Calculated properties

Formula, System, Theory, Remark, Result
reaction MoO2Br2(g) + 5 SiH3CH3(g) → MoSi2(s) + SiBr2(g) + 2 SiO(g) + 15/2 H2(g) + 5 CH3(g), -, ωB97M(2) with measured sublimation enthalpies and rev-vdW-DF2's formation energy of the solid, the same calculation in ωB97M-V missed its lab check, enthalpy of reaction at 298 K 11.34 eV
"gallium-doped zinc blende Al₀.₈₃Sc₀.₁₇N, 50 at.% on the cation sublattice", "fully relaxed, single Ga₂₄Al₁₆Sc₈N₄₈ SQS", r2SCAN+rVV10, -, cell length a 4.510 Å
polar Pca2₁ ZrO₂ containing Mg on 3.12% of cation sites together with compensating O-site vacancies on 1.56% of O sites, "(001)-oriented film at -1% epitaxial strain, biaxial, one Zr₃₁MgO₆₃ special quasirandom structure, uniform switching through the Pbcm phase, oxygen ions passing through the cation planes", DFT (PBEsol), not checked against measurements, "switching barrier E_b 128.7 meV per formula unit; relative energy of the reversed state (initial state = 0, dopants not redistributed) 0.0 meV per formula unit; half of the polarisation reversal 2P_s along the c-axis 64.7 μC/cm²"
3C-SiC, "substitutional Fe impurity at the Si site, uncharged", r2SCAN + T-matrix and Boltzmann transport, this method missed its lab check; may not be converged in the phonon mesh, "κ_L at 300 K with 1 × 10¹⁷ defects/cm³ 504 W/m-K; κ_ph (T = 300 K, n_def = 1 × 10¹⁸ cm⁻³) 496 W/m-K; 300 K lattice thermal conductivity at a defect density of 1E19 cm-3 441 W/m-K; κ_L at 300 K with 1 × 10²⁰ defects/cm³ 290 W/m-K; 300 K lattice thermal conductivity at a defect density of 1E21 cm-3 143 W/m-K"
gaseous SiF2I2, name: difluorodiiodosilane, B2GP-PLYP-D3(BJ)//ωB97X-D3(BJ), -, VIE 9.90 eV; adiabatic ionisation energy 9.73 eV
"amorphous Si2N2O with 1.7 NH2, 3.4 OH and 3.4 NH per nm²", "SnCl4 adsorbed, 1.18 nm² cell, gas at 10 Pa", transition-state theory on ωB97M-V//r2SCAN+rVV10, not checked against measurements; one patch of a glass that a learned potential made; the slab has a lower form, "log10 of the fractional coverage of physisorbed or chemisorbed intact molecules in equilibrium with the gas at 250 °C, not counting reactions -2.8"
clean W(110) surface, "(cyclopentadienyl)trimethoxohafnium adsorbed on a full inhibitor layer of butanethiol (bound by BuSH → C4H9* + S* + ½ H2; 2.7 per nm²), cell footprint 1.48 nm²", transition-state theory on optB88-vdW//r2SCAN+rVV10, not checked against measurements; with estimated vibrations, Arrhenius parameter E_a of molecular desorption at 250 °C 0.94 eV; log10 of the rate coefficient for molecular desorption in s⁻¹ at 150 °C 7.1; log10 of the rate coefficient for molecular desorption in s⁻¹ at 250 °C 9.2; log10 of the rate coefficient for molecular desorption in s⁻¹ at 350 °C 10.7
gaseous TaCl5(PH3), name: pentachloro(phosphine)tantalum, ωB97M-V without VV10//ωB97X-D3(BJ), not checked against measurements, orientationally averaged static electronic polarizability 21.7 Å³